Computed values

Q: What does PBEsol on HSE06 geometries give for interstitial Ta in beta-Si3N4 in P63/m (charge +2, spin 3/2, about S6 symmetry, nucleus: Si with 4 N at 1.70 to 1.78 Å, 2.85 Å from the atom with the most spin, mean of 6 alike)?
A: The site spin magnetisation (Voronoi-cell integration) is 0.031 electrons.

Task: estimate the PBEsol on HSE06 geometries result for a lattice vacancy paired with a lithium interstitial (V_Si–Li_i) in Si (silicon) (charge +1, spin 1, about Cs symmetry, nucleus: Si with 3 Si at 2.35 to 2.36 Å, 3.97 Å from the atom with the most spin).
Answer: site spin magnetisation (Voronoi-cell integration) -0.007 electrons

Task: estimate the DD-PBE0 on HSE06 geometries result for W on Hf's site in monoclinic HfO2 in P21/c (charge -1, spin 3/2, about C1 symmetry, nucleus: Hf with 7 O at 2.04 to 2.24 Å, 3.41 Å from the atom with the most spin).
Answer: site spin magnetisation (Voronoi-cell integration) 0.006 electrons

Q: What does hybrid DFT (HSE06) give for Fe on Si's site in 4H-SiC in P63mc (4H polytype, charge 0, spin 2, on the hexagonal site of Si, about Cs symmetry, nucleus: Si with 4 C at 1.86 to 1.89 Å, 3.09 Å from the atom with the most spin, the higher in isotropic coupling's size of 2 such)?
A: The site spin magnetisation (Voronoi-cell integration) is 0.021 electrons, the l = 0 projected spin population in the atom's PAW sphere is 0.003 electrons, the Np↑ − Np↓ in the atom's PAW sphere is 0.005 electrons and the d-orbital spin population in the atom's PAW sphere is 0.006 electrons.